Simulation summary

Formula & Method & Remark & Dissociation energy D_0 [eV] \\
\hline
gas-phase dissociation CoCp(CO)(N2)⁻ (in loosely held pieces) → CoCp(N2)⁻ + CO & ωB97M-V//ωB97X-D3(BJ) & not checked against measurements; the double hybrid and the other functionals disagree; spin-contaminated & 1.40 \\
gas-phase dissociation VH(NHMe)3⁺ → VH(NHMe)2 + NHMe⁺ (rearranged) & ωB97M-V//ωB97X-D3(BJ) & not checked against measurements; unsure, as CCSD(T) disagrees & 2.40 \\